| Crystal | Symmetry | System | Method | Result |
|---|---|---|---|---|
| Sb2As2Te3 | Pm | at 1.5 GPa | rev-vdW-DF2 | cell volume per atom 28 Å^3/atom |
| Mn5V3 | Cmmm | - | PBEsol+DMFT | maximum long-time d-shell magnetic moment in the paramagnetic phase 3.185 μ_B; max. instantaneous d moment 3.457 μ_B |
| BeCd6Te7 | R3 | - | HSE06 hybrid DFT | CBM effective mass 0.11 mₑ |
| Bi2O2ClBr | - | two-dimensional crystal, +2% biaxial strain in its plane | HSE06 hybrid DFT | computed E_g^dir 3.850 eV |